Formula; Symmetry; System; Functional; Remark; Result
tetragonal SrCoSi2; I4/mmm; at 4 GPa; DFT (LDA); -; density of electronic states g(E) within roughly 0.2 eV on either side of the Fermi level 0.447 states/eV per atom
trigonal WMoSeSTe2; P3m1; +0.8% uniaxial strain along [11-20]; DFT (LDA); doubtful; electron effective mass m* 0.90 m0
NiAs-type TiAs; P63/mmc; -; DFT (PBE); -; ρ0λ along c 9.283 10⁻¹⁶ Ω m²
orthorhombic Ti3Al5; Pmmm; -; PET-OMAD-S (machine-learned potential); -; formation enthalpy -0.41 eV/atom